First-principles data

Formula  Space group  System  Theory  Remark  Result
NbCoP  Pnma  point defect V_Nb⁰, under niobium-rich conditions  DFT-r2SCAN  -  E_f (unrelaxed) 2.27 eV; ΔM_net -3.6 Bohr magnetons
δ-diyttrium trisulfide  -  point defect V_S⁰, Wyckoff 2e, x = 0.55, y = 0.25, z = 0.58, sulfur-rich growth conditions  DFT-r2SCAN  -  E_f (unrelaxed) 4.60 eV
BaZn₃(BO₃)₂F₂  P3̄  point defect V_Zn⁰, Wyckoff 2d, x = 1/3, y = 2/3, z = 0.29, zinc-rich growth  DFT-r2SCAN  -  E_f (unrelaxed) 6.75 eV; ΔM_net 2 Bohr magnetons
ordered GaSb₀.₂₅As₀.₇₅  P4̄3m  point defect V_Sb⁰, under antimony-rich conditions  r²SCAN+rVV10  -  E_f (unrelaxed) 3.57 eV
In3GaSb4  P-43m  neutral Sb vacancy, Sb-rich  r²SCAN+rVV10  -  E_f (unrelaxed) 3.13 eV
wolframite-type magnesium molybdate  P2/c  point defect V_O⁰, 4g site at (0.28, 0.39, 0.06), under O-rich conditions  DFT-r2SCAN  -  E_f (unrelaxed) 5.09 eV; ΔM_net 0.0 Bohr magnetons
orthorhombic platinum monosilicide  -  point defect V_Si⁰, under silicon-rich conditions  DFT-r2SCAN  -  E_f (unrelaxed) 0.81 eV; ΔM_net 0.0 Bohr magnetons
AsTe  Fm-3m  neutral As vacancy, As-rich  r²SCAN+rVV10  -  E_f (unrelaxed) -0.15 eV
molybdenum iron boride  P4/mbm  point defect V_Fe⁰, under iron-rich conditions  DFT-r2SCAN  -  E_f (unrelaxed) 2.04 eV; ΔM_net 2.7 Bohr magnetons
zincblende magnesium selenide  -  point defect V_Se⁰, under selenium-rich conditions  r²SCAN+rVV10  -  E_f (unrelaxed) 4.90 eV; ΔM_net 0.0 Bohr magnetons
δ-GaSe  P63mc  neutral Ga vacancy, site 2a at 0 0 0.08, Ga-rich  r²SCAN+rVV10  -  E_f (unrelaxed) 3.91 eV
iron monoboride  Cmcm  point defect V_B⁰, under boron-rich conditions  DFT-r2SCAN  -  E_f (unrelaxed) 0.83 eV; ΔM_net 1.4 Bohr magnetons
Rb2CdP2O7  P21/c  neutral Cd vacancy, Cd-rich  DFT-r2SCAN  -  E_f (unrelaxed) 7.14 eV; ΔM_net 2 Bohr magnetons
C₂₀H₂₄CuN₁₈O₈  P1̄  point defect V_O⁰, O-rich chemical potentials, position 2i, (x, y, z) = (0.23, 0.55, 0.92)  r²SCAN+rVV10  -  E_f (unrelaxed) 1.65 eV; ΔM_net 0.0 Bohr magnetons
Tb₂Au₂In  P4/mbm  point defect V_In⁰, under indium-rich conditions  DFT-r2SCAN  ends as Au on In's site beside a vacancy of Au  E_f (unrelaxed) 2.27 eV
LaIr₂Zn₂  P4/mmm  point defect V_Ir⁰, under iridium-rich conditions  DFT-r2SCAN  -  E_f (unrelaxed) 1.66 eV; ΔM_net 0.0 Bohr magnetons
ordered Mg₀.₈₇₅Cd₀.₀₆₂₅Zn₀.₀₆₂₅O  P4/mmm  point defect V_Mg⁰, 4l site at (0.26, 0, 0), under Mg-rich conditions  DFT-r2SCAN  -  E_f (unrelaxed) 8.96 eV
Sr2SnO4  P42/ncm  neutral Sn vacancy, Sn-rich  DFT-r2SCAN  -  E_f (unrelaxed) 12.19 eV; ΔM_net 2 Bohr magnetons
HfSnO₄  Cmmm  point defect V_Sn⁰, under tin-rich conditions  DFT-r2SCAN  -  E_f (unrelaxed) 14.01 eV; ΔM_net 2 Bohr magnetons
AgCr2S4  Fd-3m  neutral Cr vacancy, Cr-rich  DFT-r2SCAN  -  E_f (unrelaxed) 5.40 eV; ΔM_net -5.8 Bohr magnetons
Ag₃PSe₄  I4̄2m  point defect V_Ag⁰, 4d site (0, 0.5, 0.25), under Ag-rich conditions  r²SCAN+rVV10  Another defect let the crystal relax to a form that is 10 meV per atom lower, so the crystal is unstable at 0 K  E_f (unrelaxed) 0.83 eV
ZrSi2-type hafnium disilicide  -  point defect V_Si⁰, Wyckoff 4c, x = 0, y = 0.45, z = 0.25, silicon-rich  DFT-r2SCAN  -  E_f (unrelaxed) 1.04 eV
ordered BaZr₀.₇₅Ti₀.₂₅O₃  I4mm  point defect V_Ba⁰, under barium-rich conditions  DFT-r2SCAN  -  E_f (unrelaxed) 10.42 eV; ΔM_net 0.0 Bohr magnetons
Th₇Os₃  P6₃mc  point defect V_Th⁰, Wyckoff 6c, x = 0.46, y = 0.54, z = 0.52, thorium-rich  DFT-r2SCAN  -  E_f (unrelaxed) 2.90 eV; ΔM_net 0.0 Bohr magnetons
BaSb₃  C2/m  point defect V_Sb⁰, 8j site at (0.14, 0.22, 0.8), Sb-rich conditions  r²SCAN+rVV10  -  E_f (unrelaxed) 1.32 eV
LaMn2Ge2  I4/mmm  neutral Ge vacancy, Ge-rich  DFT-r2SCAN  -  E_f (unrelaxed) 2.39 eV; ΔM_net 0.0 Bohr magnetons
chalcopyrite Ga₀.₅Al₀.₅N  -  point defect V_N⁰, under nitrogen-rich conditions  DFT-r2SCAN  -  E_f (unrelaxed) 5.30 eV; ΔM_net 1 Bohr magnetons
YCo₁₂B₆  R3̄m  point defect V_B⁰, under boron-rich conditions  DFT-r2SCAN  -  E_f (unrelaxed) 2.19 eV; ΔM_net 4.8 Bohr magnetons
barium hydride iodide  P4/nmm  point defect V_I⁰, under iodine-rich conditions  r²SCAN+rVV10  -  E_f (unrelaxed) 3.74 eV; ΔM_net 1 Bohr magnetons
La₇Pd₃  P6₃mc  point defect V_La⁰, Wyckoff 6c, x = 0.46, y = 0.54, z = 0.52, lanthanum-rich  DFT-r2SCAN  -  E_f (unrelaxed) 1.86 eV
ordered Hg₀.₈Zn₀.₂Te  R3m  point defect V_Zn⁰, under zinc-rich conditions  r²SCAN+rVV10  -  E_f (unrelaxed) 2.29 eV
PrZn₃P₃  P6₃/mmc  point defect V_Zn⁰, Wyckoff 4f, x = 1/3, y = 2/3, z = 0.63, zinc-rich growth  DFT-r2SCAN  -  E_f (unrelaxed) 1.94 eV; change in total magnetic moment excluding 4f moments 0.0 Bohr magnetons